Calculated properties

formula; space group; measured; method; result
InGaP2; P-4m2; InGaP2 (phase not stated): band gap 1.83 eV (p-type layer in tandem cell); HSE06@PBE; computed electronic band gap 1.5 eV
gamma′-Pt3Al; -; -; PBEsol; volume per atom 15 Å^3/atom